According to HSE06, a complex of a F dopant on a N site and a vacancy on the Ga sublattice in GaN (charge 0, spin 1/2, about C1 symmetry, nucleus: F with 3 Ga at 2.06 to 2.11 Å, part of the defect, 3.62 Å from the atom with the most spin) (remark: in a test radical the isotropic part was over 25% off the all-electron value) has an isotropic ¹⁹F hyperfine coupling constant of -3.95 MHz and a ¹⁹F axial hyperfine parameter (A∥ − a<sub>iso</sub>)/2 of 1.88 MHz.

At the HSE06 level, a complex of a F dopant on an O site and H in an interstitial position in baddeleyite-type HfO<sub>2</sub> (charge +1, spin 1/2, on the O site with 3 Hf at a mean 2.08 Å, about C1 symmetry, nucleus: F with 3 Hf at 2.15 to 2.26 Å and 1 O at 2.47 Å, part of the defect, 3.9 Å from the atom with the most spin) (remark: this charge is never the stable one; in a test radical the isotropic part was over 25% off the all-electron value) shows an isotropic ¹⁹F hyperfine coupling constant of -0.34 MHz and a ¹⁹F axial hyperfine parameter (A∥ − a<sub>iso</sub>)/2 of 0.69 MHz.

At the HSE06 level, a complex of an As dopant on a Si site and F in an interstitial position in α-quartz SiO<sub>2</sub> (charge -1, spin 1/2, about C1 symmetry, nucleus: F with 1 As at 1.84 Å, part of the defect, 1.84 Å from the atom with the most spin) (remark: this charge is never the stable one; in a test radical the isotropic part was over 25% off the all-electron value) shows an isotropic ¹⁹F hyperfine coupling constant of 294 MHz and a ¹⁹F axial hyperfine parameter (A∥ − a<sub>iso</sub>)/2 of 163 MHz.

According to PBEsol on HSE06 geometries, a complex of a F dopant on a C site and a vacancy on the Si sublattice in 4H-SiC (4H polytype, charge -2, spin 1/2, on the hexagonal site of Si and the quasi-cubic site of C, about C1 symmetry, nucleus: F with 1 Si at 1.63 Å, part of the defect, 2.75 Å from the atom with the most spin) (remark: in a test radical the isotropic part was over 25% off the all-electron value) has an isotropic ¹⁹F hyperfine coupling constant of 19.3 MHz and a ¹⁹F axial hyperfine parameter (A∥ − a<sub>iso</sub>)/2 of 12.1 MHz.

According to PBEsol on HSE06 geometries, a complex of a F dopant on an O site and a Li dopant on a Zn site in InGaZnO<sub>4</sub> (No. 10) (Ga and Zn ordered in rows, charge +1, spin 1/2, on the O site with 3 In and 1 Zn at a mean 2.12 Å, about Cs symmetry, nucleus: F with 1 Li at 2.08 Å and 3 In at 2.28 to 2.32 Å, part of the defect, 2.83 Å from the atom with the most spin) (remark: in a test radical the isotropic part was over 25% off the all-electron value) has an isotropic ¹⁹F hyperfine coupling constant of -5.31 MHz and a ¹⁹F axial hyperfine parameter (A∥ − a<sub>iso</sub>)/2 of 7.55 MHz.

According to PBEsol on HSE06 geometries, a complex of a F dopant on an O site and a vacancy on the Si sublattice in sinoite (Si<sub>2</sub>N<sub>2</sub>O) (charge -2, spin 1/2, about C1 symmetry, nucleus: F with 1 Si at 1.58 Å, part of the defect, 3.0 Å from the atom with the most spin) (remark: in a test radical the isotropic part was over 25% off the all-electron value) has an isotropic ¹⁹F hyperfine coupling constant of -8.34 MHz and a ¹⁹F axial hyperfine parameter (A∥ − a<sub>iso</sub>)/2 of 2.45 MHz.